DFT results

We ran HISS on a (010)-oriented slab of Ru₂CuAl₃ (~12 Å thick ({110} of the parent cubic lattice), outermost Ru replaced by W) and found that its mean density of states in a window of roughly ±0.2 eV centred on EF is 0.275 states/eV per atom.
When the tetragonal V₃W₂Al(1 0 1) surface (No. 123) (slab thickness = 11.7 Å) is calculated with DFT-HSE06, the WF is 3.68 eV.
When wurtz-stannite Cu₂CdSiS₄ is calculated with DFT-PBEsol, the computed widest DOS gap near the Fermi level EF is 1.067 eV and the computed occupied-unoccupied gap is 1.067 eV. When it is measured, the band gap is 2.45 eV (orthorhombic).
When Fe2PdPt5 (I4/mmm) is calculated with EAM (force field) (remark: not the ground state), the Voigt–Reuss–Hill shear modulus is 76.73 GPa, the Young's modulus E in the Hill approximation is 210.3 GPa, the maximum zone-centre vibrational frequency of the computational cell is 225.5 cm^-1, the mixing enthalpy with respect to Pm3̄m FePd₃ and Pm3̄m FePt₃ is 11.25 meV per atom, the VRH Poisson's ratio is 0.370 and the longitudinal sound speed in the polycrystalline material is 4.567 km s⁻¹.
When Mn substituting for Nb in Ba2LaNbO6 (C2/m) (1 in 4) is calculated with r²SCAN+rVV10, the substitutional energy is 5.68 eV.
When YScCu2 (P4/mmm) is calculated with r²SCAN+SOC, the mean density of states in a window of roughly ±0.2 eV centred on EF is 0.583 states/eV per atom and the Fermi-surface average of vF is 4.850 10⁵ m/s.
We ran BLYP on C-site P (PC) in hexagonal Sc₄C₂SSe (No. 187) (1 out of 8) and found that its mean density of states in a window of roughly ±0.4 eV centred on EF is 0.170 states/eV per atom.
When Hg-site Sb (SbHg) in monoclinic In₄HgSeTe₂ (No. 10) (1 out of 4) is calculated with DFT-PBEsol, the mean density of states in a window of roughly ±0.4 eV centred on EF is 0.370 states/eV per atom.
We ran BLYP on monoclinic Hg₆TeSSe₄ (No. 8) and found that its ΔEf is -0.29 eV per atom.
When orthorhombic PdPtF₈ (No. 44) is calculated with SCAN+rVV10, the ΔEf is -1.46 eV per atom.
When Nb substituting for Cd in CdSe (Fm-3m) (1 in 16) is calculated with vdW-DF-cx (remark: doubtful: it includes the strain energy of another functional's geometry), the substitutional energy is 0.52 eV.
When an ultrathin sheet of orthorhombic P₂S₃ (No. 31) (2L) is calculated with DFT (LDA), the computed bandgap is 2.33 eV.
When neutral Zn on the Al site (ZnAl) in orthorhombic Ca₅Zn₂Al (No. 69) (32-atom simulation cell) is calculated with optB88-vdW, the mean density of states in a window of roughly ±0.4 eV centred on EF is 0.896 states/eV per atom.
When a neutral K interstitial in KMnF4 (P21/c) (24-atom cell) is calculated with DFT-PBEsol, the total spin magnetic moment of the cell is 17 μB and the max. atomic spin moment ms is 3.631 μB.
When hexagonal Y₃AgAl₃Ge₂ (No. 189) is calculated with DFT-PBEsol, the volume per atom is 19.9 A^3/atom.
When S substituting for O (site 1 of 14) in La2Si2O7 (P1) (1 in 28) is calculated with r²SCAN+rVV10 (remark: doubtful: it includes the strain energy of another functional's geometry), the substitutional energy is 3.41 eV.
When tetragonal Fe₂MnSnN (No. 123) is calculated with LDA+SOC, the max. atomic spin moment ms is 0.036 μB.
When tetragonal Ti₄NbN₄ (No. 87) is calculated with r²SCAN+rVV10, the volume per atom is 10.6 A^3/atom.
We ran HLE16 on a neutral missing Si atom (VSi) in monoclinic Li₄Sr₃Si₂N₆ (No. 12) (45-atom simulation cell) and found that its computed widest DOS gap near the Fermi level EF is 1.588 eV and its computed occupied-unoccupied gap is 0.000 eV.
We ran r²SCAN+rVV10+SOC on La-site Ba (BaLa) in tetragonal LaRuPdSi₂ (No. 119) (1 out of 9) and found that its mean density of states in a window of roughly ±0.4 eV centred on EF is 0.515 states/eV per atom.
When a neutral P-on-Ga antisite (site 5 of 6) in Ga2PSb (P1) (24-atom cell, from the pure elements) is calculated with MACE-MPA-0 (machine-learned potential), the formation enthalpy is 1.58 eV.
We ran r²SCAN-L on neutral He in an interstitial position (Heᵢ) in orthorhombic Ca₅Ga₂Al (No. 69) (32-atom simulation cell) and found that its mean density of states in a window of roughly ±0.4 eV centred on EF is 0.758 states/eV per atom.
When the rhombohedral Hf₂CSb(112̄0) surface (No. 166) (slab thickness = 8.5 Å) is calculated with DFT-r2SCAN, the γ_surf is 1.72 J m⁻².
We ran DFT-PBEsol on orthorhombic Mg₃Au₂In (No. 26) and found that its θD from elastic constants is 190.9 K.
When the rhombohedral RuCo₂Ni(112̄0) surface (No. 160) (slab thickness = 5.1 Å) is calculated with DFT-PBEsol, the γ_surf is 2.80 J m⁻².
We ran r²SCAN+SOC on NbW5CN5 (Pm) and found that its mean density of states in a window of roughly ±0.4 eV centred on EF is 0.411 states/eV per atom.
We ran SevenNet-l3i5 (machine-learned potential) on orthorhombic Ru₆Al₅P (No. 71) and found that its B0 is 217 GPa.
We ran DFT-r2SCAN on the orthorhombic Ba₃SiI₂(0 1 0) surface (No. 70) (slab thickness = 3.5 Å) and found that its computed bandgap is 0.80 eV.
We ran HSEsol on the (100) surface of Y2Ge3N4O3 (P-421m) (7.8 Å film) (remark: doubtful: it includes the strain energy of another functional's geometry) and found that its γ_surf is 2.11 J m⁻².
When rhombohedral Al₆BAs₇ (No. 160) is calculated with RS-DDH, the computed widest DOS gap near the Fermi level EF is 1.009 eV and the computed occupied-unoccupied gap is 1.009 eV.
When the tetragonal LaZnPO(1 0 0) surface (No. 129) (slab thickness = 6.0 Å) is calculated with DFT-HSE06, the electron affinity (EA) is 2.73 eV.
We ran DFT-r2SCAN on Ba3Mg6Cu2AgIn3 (Fmm2) (remark: doubtful: it includes the strain energy of another functional's geometry) and found that its mixing enthalpy with respect to I4mm BaMg₂AgIn and I4mm BaMg₂CuIn is -6.048 meV per atom.